First-principles data

crystal; symmetry; system; functional; result
gallium(II) sulfide (GaS); -; free-standing 2D crystal, bilayer, 180° twist, S above a hollow site; PBE+D3(BJ); "a 3.606 angstrom; average nearest-neighbor distance 2.356 angstrom; geometric thickness (center to center of the outermost atoms) 12.37 angstrom; distance between the centres of the two layers 7.707 angstrom"
CsCl-type CsBr; Pm-3m; -; TPSS; electron effective mass m* 0.31 m₀